Simulation summary

SbAsS3(102) surface (Pnma, orthorhombic), terminated by a half layer of S, with Sb beneath, from the bulk band edges / HSE06 / ionization potential (IP) 5.8 eV
α-calcium pentafluoroaluminate(11-2) surface (C2/c, monoclinic), F-terminated, with F and F beneath, from the bulk band edges / HSE06 / ionization potential (IP) 10.5 eV
MgMn(CO3)2 (R-3), (10-11) surface, ending in half a plane of MgO2 over CO, from the bulk band edges / r2SCAN+U / ionization potential (IP) 6.1 eV
CdZnS2(001) surface (P-4m2, tetragonal), terminated by a half layer of Cd, with S beneath, from the bulk band edges / HSE06 / ionization potential (IP) 5.9 eV
BiCuW2O8(010) surface (P-1, triclinic), terminated by a half layer of BiCu, with O beneath, from the bulk band edges / HSE06 / ionization potential (IP) 4.5 eV
SbN2F5(011) surface (Immm, orthorhombic), F-terminated, with F and SbF beneath, from the bulk band edges / HSE06 / ionization potential (IP) 12.0 eV
argutite (germanium oxide), (100) slab, O-terminated, with Ge beneath, from the bulk band edges / r2SCAN / ionization potential (IP) 8.6 eV
HfTeO5(110) surface (C2/c, monoclinic), O-terminated, with O and 2 Te beneath, from the bulk band edges / r2SCAN / ionization potential (IP) 8.3 eV
La2O2(SO4) (C2/c), (001) surface, ending in La over O, from the bulk band edges / HSE06 / ionization potential (IP) 5.9 eV
MgCd2ZnTe4(110) surface (I-4, tetragonal), CdZnTe2-terminated, with Te beneath, from the bulk band edges / r2SCAN+rVV10 / ionization potential (IP) 5.7 eV
Sr3Ti2VO9(110) surface (C2/m, monoclinic), terminated by a half layer of O, with SrTiO beneath, from the bulk band edges / r2SCAN+U / ionization potential (IP) 5.5 eV
monoclinic Sr2MnMoO6(010) surface, O-terminated, with O beneath, from the bulk band edges / HSE06 / ionization potential (IP) 5.7 eV
AgPb4O4Cl (P4/n), (001) surface, ending in half a plane of Cl over 4 Pb, from the bulk band edges / r2SCAN+rVV10 / ionization potential (IP) 5.7 eV
HgCdTe2(01-18) surface (R3m, rhombohedral), terminated by CdTe (out of HgCdTe2), with HgCdTe2 beneath, from the bulk band edges / r2SCAN+rVV10 / ionization potential (IP) 5.4 eV
CdC12N2H10Br2(100) surface (P-1, triclinic), Br-terminated, with H beneath, from the bulk band edges / r2SCAN+rVV10 / ionization potential (IP) 7.1 eV
Al2BiAs(101) surface (I-42d, tetragonal), terminated by a half layer of Bi, with Al beneath, from the bulk band edges / r2SCAN+rVV10 / ionization potential (IP) 4.8 eV
Sc2TeS2(001) surface (Immm, orthorhombic), terminated by a half layer of Te, with Sc beneath, from the bulk band edges / HSE06 / ionization potential (IP) 6.6 eV
Sm3OsO7 (Cmcm), (101) surface, ending in half a plane of O over O and O, from the bulk band edges / r2SCAN (remark: 4f levels left out) / ionization potential (IP) 5.4 eV
thenardite (anhydrous sodium sulfate) (Fddd, orthorhombic), (010) slab, terminated by 2 O, with Na beneath, from the bulk band edges / r2SCAN / ionization potential (IP) 7.5 eV
Ti3Sn2O10(110) surface (Cmm2, orthorhombic), terminated by 5 O, with Ti2Sn3 beneath, from the bulk band edges / HSE06 / ionization potential (IP) 8.8 eV
lead sulphide(011) surface (Pnma, orthorhombic), S-terminated, with Pb beneath, from the bulk band edges / r2SCAN+rVV10 / ionization potential (IP) 4.9 eV; vs experiment: PbS (Fm-3m): ionisation energy 5 eV (photoemission threshold)
Sb8Se9S3 (P-1), (001) surface, ending in 2 Se over 2 Sb and Se, from the bulk band edges / HSE06 / ionization potential (IP) 5.5 eV
MgZn3Se4(110) surface (P-43m, cubic), Zn2Se2-terminated, with MgZnSe2 beneath, from the bulk band edges / HSE06 / ionization potential (IP) 6.6 eV
BaFeSi4O10(001) surface (P21212, orthorhombic), Ba-terminated, with 2 O beneath, from the bulk band edges / r2SCAN+U / ionization potential (IP) 3.3 eV
In2Ti2O7(010) surface (C2/m, monoclinic), In-terminated, with 2 O beneath, from the bulk band edges / HSE06 / ionization potential (IP) 8.0 eV
phosphophyllite (Zn2Fe(PO4)2·4H2O), (102) slab, O-terminated, with H beneath, from the bulk band edges / r2SCAN+U / ionization potential (IP) 6.0 eV
Cs2Hg3I8·H2O(010) surface (Cm, monoclinic), HgI-terminated, with I beneath, from the bulk band edges / HSE06 / ionization potential (IP) 6.8 eV
C8HN4O2Rb(100) surface (P21/c, monoclinic), OH-terminated, with RbCN2 beneath, from the bulk band edges / HSE06 / ionization potential (IP) 5.9 eV
byströmite (magnesium antimonate), (100) slab, terminated by 3 O, with MgSb2 beneath, from the bulk band edges / r2SCAN / ionization potential (IP) 8.6 eV
AgPS(010) surface (Pnma, orthorhombic), AgPS-terminated, with AgPS beneath, from the bulk band edges / HSE06 / ionization potential (IP) 5.5 eV
Sr2PdO3 (Immm), (001) surface, ending in O over Sr, from the bulk band edges / HSE06 / ionization potential (IP) 3.9 eV
LiCaMgSiN3(11-2) surface (C2/m, monoclinic), Li-terminated, with MgSiN beneath, from the bulk band edges / HSE06 / ionization potential (IP) 3.8 eV